Compound, Method, Remark, Bond dissociation energy (BDE) at 0 K [eV]
gas-phase dissociation SiMe3(OMe) → SiMe2(OMe) + CH3, B2GP-PLYP-D3(BJ)//ωB97X-D3(BJ), not checked against measurements, 3.89